Computed values

With r2SCAN meta-GGA, we obtain for Gd11Y5O24 (C2) a net spin moment of 0.17 Bohr magnetons per atom.
Calculations on monoclinic PuNaK2Cl6 (No. 14) with r2SCAN+U yield a Pu local moment of 4.71 Bohr magnetons.